Simulation summary

Q: What does r2SCAN + spin-orbit coupling give for free carriers (electrons) in cubic lead titanate?
A: The Seebeck coefficient α for a doping density of 1e+18/cm³ at 900 K is -783 μV K⁻¹, the Seebeck coefficient α for a doping density of 1e+19/cm³ at 900 K is -585 μV K⁻¹, the Seebeck coefficient α for a doping density of 1e+20/cm³ at 900 K is -386 μV K⁻¹ and the Seebeck coefficient α for a doping density of 1e+21/cm³ at 900 K is -190 μV K⁻¹.

Q: What does HSE06 + spin-orbit coupling give for electrons in AgSnSeF in P4/nmm?
A: The peak relaxation-time-normalized power factor at 300 K is 35 ×10¹⁰ W/(m K² s), the peak relaxation-time-normalized power factor at 600 K is 85 ×10¹⁰ W/(m K² s) and the peak relaxation-time-normalized power factor at 900 K is 120 ×10¹⁰ W/(m K² s).

Q: What does r2SCAN+U give for K<sub>2</sub>Mn<sub>3</sub>V<sub>2</sub>O<sub>8</sub>(CO<sub>3</sub>) in P6<sub>3</sub>/m (temperature: 300 K)?
A: The lattice contribution to the thermal conductivity along a within one grain of size 100 nm is 1.9 W/m-K, the phonon thermal conductivity in the b direction inside one 100 nm grain is 1.9 W/m-K and the c-axis lattice thermal conductivity of a single 100 nm grain is 2.0 W/m-K.

Q: What does r²SCAN give for B8O in Pm (at 600 K)?
A: The lattice thermal conductivity is 38 W/m-K, the lattice contribution to thermal conductivity in the isotopically pure limit is 40 W/m-K, the lattice thermal conductivity at a grain size of 100 nm is 19 W/m-K, the lattice thermal diffusivity α<sub>L</sub> is 8.8 mm²/s, the heat capacity at constant volume (C<sub>v</sub>) is 4.30 MJ/(m³ K) and the heat-capacity-weighted phonon–phonon linewidth in per cent of frequency is 0.45.